crystal; space group; case; theory; remark; electronic density of states near the Fermi level (within about 0.2 eV) [states/eV per atom]
Cs2RbAuF6; Fm-3m; -; vdW-DF-cx; doubtful: a missing or small moment may come from starting with too little spin, or none; 1.000
Ni3Pd3InSn; Pm; under biaxial strain of +2% in the (010) plane; vdW-DF2; -; 0.658